- sapphire (Al2O3), Cu at an interstitial site next to a C substitutional on O, most favourable atomic arrangement for each defect charge: HSE (remark: not checked against measurements) relaxation volume (charge state -1, electron reservoir at the VBM) 18.3 Å3, relaxation volume in charge state -1 with the Fermi level at the conduction band minimum 10.1 Å3, strain derivative of the defect formation energy, dE_f/dε, for biaxial tension in the (001) plane, q = -1, E_F at the VBM -451 meV/%, strain derivative of the defect formation energy for uniaxial stress along [100] (tensile strain positive), charge state -1, E_F at the VBM, minimum over defect orientations -177 meV/%, max ∂E_form/∂ε for [100] uniaxial stress, tension positive, maximum taken over orientations, charge state q = -1, ε_F = VBM -146 meV/%
- wurtzite AlN [P63mc, #186], Sc substitutional on Al next to a C substitutional on N, most favourable atomic arrangement for each defect charge: r²SCAN (remark: not checked against measurements) V_rel (q = 0) 10.2 Å3, strain derivative of the formation energy in charge state 0 under tensile biaxial strain in the (001) plane -307 meV/%, slope of defect formation energy vs. axial tensile strain, uniaxial stress in the [100] direction, q = 0 -109 meV/%
- monoclinic O2Zr, Y substitutional on Zr next to a N substitutional on O, most favourable atomic arrangement for each defect charge: DD-r2SCAN (remark: not checked against measurements) relaxation volume (charge state +4, electron reservoir at the VBM) 17.2 Å3, relaxation volume in charge state +4 with the Fermi level at the conduction band minimum 18.4 Å3, strain derivative of the defect formation energy, dE_f/dε, for biaxial tension in the (001) plane, q = +4, E_F at the VBM -126 meV/%, strain derivative of the defect formation energy under uniaxial tension along [100], charge state +4, Fermi level at the VBM -36 meV/%
- monoclinic HfO2 [P21/c, #14], In substitutional on Hf next to a C substitutional on O, most favourable atomic arrangement for each defect charge: DD-r2SCAN (remark: not checked against measurements) V_rel (q = 0) 8.0 Å3